DFT results

Calculations on the (001) surface plane of WTa$_2$O$_6$ (space group P4$_2$/mnm) (12.7 Å thick film) with DFT-r2SCAN yield an average nearest-neighbour interatomic distance of 1.961 angstrom, a z$_{max}$ − z$_{min}$ of the slab's atomic positions of 11.04 angstrom and a closest atom–atom distance of 1.917 angstrom. With DFT-r2SCAN, we obtain for the (001) surface plane of thallium(I) carbonate (space group C2/m) (12.8 Å thick film) an average nearest-neighbour interatomic distance of 1.741 angstrom, a z$_{max}$ − z$_{min}$ of the slab's atomic positions of 10.57 angstrom and a closest atom–atom distance of 1.261 angstrom.